First-principles data

an N vacancy near the interface of pseudomorphic Al0.5Ga0.5N on GaN(0001), 1.6 Å into the GaN from interface 1, the Ga face, (0001), of GaN against Al0.5Ga0.5N, at a site bonded to 4 Ga / HSE06 (remark: one site in one model; a metastable level; this method missed its lab check) / (+2/+1) charge transition level above the VBM of Al$_{0.5}$Ga$_{0.5}$N 0.79 eV / CTL (+2/+1) depth below the Al$_{0.5}$Ga$_{0.5}$N CBM 3.36 eV